Simulation summary

Ti-for-Al substitution at the Σ5 (310)[001] symmetric tilt grain boundary in NiAl of CsCl type, X_Al substitutional at the GB, distance to GB plane 1.9 Å, one X atom per 0.78 nm² by DFT (r2SCAN) (remark: not checked against measurements) => segregation energy relative to a substitutional site in bulk NiAl (negative = favorable segregation) -0.29 eV